DFT results

RPBE at r2SCAN's lattice predicts that the Ge-H pair (Ge_Si–H_i) in alpha-quartz silica [P3221, trigonal] (charge -1, C1 symmetry, local vibrational mode: the highest of 2, mainly a stretch of O-H) (remark: the structure may be metastable in r2SCAN; rough, as the stretch pulls hard on its neighbours) has a harmonic wavenumber of 3216 cm-1.